[r²SCAN+U] triclinic LaCuFeO₄(O₂) (space group P1): rms displacement at 298 K (Fe, a) = 0.091 Å, rms displacement at 298 K (Fe, b) = 0.084 Å, rms displacement at 298 K (Fe, c) = 0.085 Å, rms displacement at 298 K (O, a) = 0.135 Å, rms displacement at 298 K (O, b) = 0.115 Å, rms displacement at 298 K (O, c) = 0.111 Å
[r²SCAN] AgAuAl (space group I4mm), 197Au Mössbauer spectrum: quadrupole splitting (Au) = -1.51 mm/s, field gradient Vzz (Au) = -14.2 ×10²¹ V/m², field gradient's asymmetry (Au) = 0.00
[HSE06+SOC] tetragonal Sr₂CaPN (space group P4/mmm), holes: highest power factor over relaxation time (with a coefficient of at least 100 microvolt per K, 300 K) = 5.2 ×10¹⁰ W/(m K² s)
[r²SCAN+SOC] trigonal Cr₃SeI₆Br (space group P3m1): magnetic anisotropy constant = 0.22 MJ/m³, magnetic anisotropy energy = 0.16 meV per magnetic atom, magnetic anisotropy field = 1.8 T, magnetic hardness parameter = 1.70, bound on the energy product = 19 kJ/m³
[r²SCAN] V2AuAl (space group P4/mmm): field gradient Vzz (Au) = -30.9 ×10²¹ V/m², field gradient's asymmetry (Au) = 0.00
[r²SCAN] tetragonal U₂Ni₃PtSi₄ (space group P4̄m2): field gradient Vzz (Pt) = -16.8 ×10²¹ V/m², field gradient's asymmetry (Pt) = 0.09
[r²SCAN] orthorhombic CaIrZnGa (space group Cmc2₁): quadrupole coupling size (Ir) = 97.4 MHz, highest NQR line (Ir) = 48.7 MHz
[r²SCAN] tetragonal Sc₅Mg₂Ir₂In (space group P4/mbm): quadrupole coupling size (Ir) = 404 MHz, highest NQR line (Ir) = 217 MHz
[r²SCAN] tetragonal LaScSi (space group I4/mmm), neutral vacant lanthanum site, La-rich regime (remark: ends as Sc on La's site beside a vacancy of Sc): change of net moment = -3.2 μB
[r²SCAN] hexagonal Ta₂V₃Ir (space group P6₃/mmc), iridium-193 Mössbauer spectra: quadrupole splitting (Ir) = -2.24 mm/s, field gradient Vzz (Ir) = -14.5 ×10²¹ V/m², field gradient's asymmetry (Ir) = 0.00
[r²SCAN+rVV10] copper(II) sulfide (0001) [P6₃/mmc]/ditellurium pentoxide (001) [P2₁] (remark: this method failed a lab check: work of separation): work of separation = 0.53 J/m²
[r²SCAN+rVV10] monoclinic CoAuSb₆ (space group C2/m), gold-197 Mössbauer spectra: quadrupole splitting (Au) = 0.30 mm/s, field gradient Vzz (Au) = 2.68 ×10²¹ V/m², field gradient's asymmetry (Au) = 0.60
[r²SCAN+SOC] orthorhombic MnTa₂Se₅ (space group Cmcm): orbital moments (spins along b, Mn) = 0.059 μB, orbital moments (spins along b, Ta) = -0.055 μB, orbital moments (spins along a, Mn) = 0.049 μB, orbital moments (spins along a, Ta) = -0.059 μB
[r²SCAN+rVV10] PdPtBi4 (space group P4/mmm): field gradient Vzz (Pt) = 1.46 ×10²¹ V/m², field gradient's asymmetry (Pt) = 0.00
[r²SCAN] tetragonal CoPd₃Cu₂ (space group P4/mmm): resistivity times mean free path along worst axis = 27.9 ×10⁻¹⁶ Ω m²
[r²SCAN] melt-quenched amorphous Sb₁₂Se₈₈: static dielectric constant = 10.037
[r²SCAN with HSE06 band edges] InNbO4 (space group C2/m), Cl on O's site, site 4i at 0.13 0 0.99, in the growth that favours it most (remark: further charges may be stable): formation energy with Fermi level in mid gap = 0.40 eV
[r²SCAN+rVV10] orthorhombic TlAuS (space group Pmma), gold-197 Mössbauer spectra: quadrupole splitting (Au) = -5.53 mm/s, field gradient Vzz (Au) = -52.1 ×10²¹ V/m², field gradient's asymmetry (Au) = 0.05
[HSE06+SOC] trigonal YCuSeS (space group P3m1), holes: Seebeck coefficient at 600 K (doping 1e+18 per cm³) = 606 μV/K, Seebeck coefficient at 600 K (doping 1e+19 per cm³) = 409 μV/K, Seebeck coefficient at 600 K (doping 1e+20 per cm³) = 222 μV/K, Seebeck coefficient at 600 K (doping 1e+21 per cm³) = 93 μV/K
[r²SCAN+SOC] hexagonal Fe₂(SeO₃)₃ (space group P6₃/m): orbital moments (spins along c, Fe) = 0.016 μB, orbital moments (spins along a, Fe) = 0.017 μB
[HSE06+SOC] MgV2O6 (space group C2/c), holes: Seebeck coefficient at 600 K (doping 1e+18 per cm³) = 772 μV/K, Seebeck coefficient at 600 K (doping 1e+19 per cm³) = 574 μV/K, Seebeck coefficient at 600 K (doping 1e+20 per cm³) = 376 μV/K, Seebeck coefficient at 600 K (doping 1e+21 per cm³) = 188 μV/K
[r²SCAN] orthorhombic Ba₂PtZn (space group Amm2): field gradient Vzz (Pt) = 17.4 ×10²¹ V/m², field gradient's asymmetry (Pt) = 0.85
[r²SCAN+rVV10 and r²SCAN] monoclinic Y₄OsBr₄ (space group C2/c): hole polaron mass = 5.0 m_e
[r²SCAN+SOC] monoclinic Fe₅Co₂ (space group C2/m): orbital moments (spins along [0.29 0 1], Co) = 0.077 μB, orbital moments (spins along b, Co) = 0.075 μB